When TaCoGe (P63mc) is calculated with SevenNet-l3i5 (machine-learned potential), the elastic stiffness coefficient c44 is 75.71 GPa, the Poisson's ratio (Hill) is 0.338, the aggregate compressional wave velocity VP is 4.874 km s⁻¹, the polycrystalline shear wave velocity is 2.411 km s⁻¹ and the θD from elastic constants is 329.8 K.
We ran PET-MAD-S 1.6 (machine-learned potential) on Cs5AgI4 (I4/mmm) and found that its elastic stiffness coefficient c44 is 2.22 GPa, its Poisson's ratio (Hill) is 0.260, its aggregate compressional wave velocity VP is 1.930 km s⁻¹, its polycrystalline shear wave velocity is 1.098 km s⁻¹ and its θD from elastic constants is 93.99 K.
We ran PET-OMAD-S (machine-learned potential) on Mg4RhPd (P4/mmm) and found that its elastic stiffness coefficient c44 is 57.07 GPa, its Poisson's ratio (Hill) is 0.262, its aggregate compressional wave velocity VP is 4.843 km s⁻¹, its polycrystalline shear wave velocity is 2.749 km s⁻¹ and its θD from elastic constants is 353.1 K.
We ran PET-OMat-S (machine-learned potential) on AgCu2Sn (P4mm) and found that its elastic stiffness coefficient c44 is 13.58 GPa, its Poisson's ratio (Hill) is 0.407, its aggregate compressional wave velocity VP is 3.448 km s⁻¹, its polycrystalline shear wave velocity is 1.368 km s⁻¹ and its θD from elastic constants is 180.6 K.